- Cd2HgZnS4 in P3m1, P3m1 order with 40% unlike pairs: PET-OMAD-S+D3(BJ) (machine-learned potential) volume 22.8 Å³/atom
- LiAlPb2O6 in Pmm2: PBE volume 14.0 Å³/atom
- ordered Cd₀.₄Zn₀.₆S₀.₈Se₀.₂ in R3m: PET-OMat-S (machine-learned potential) volume 23.1 Å³/atom
- TiNbN₂ in P6̄m2: PET-OMAD-S (machine-learned potential) volume 9.9 Å³/atom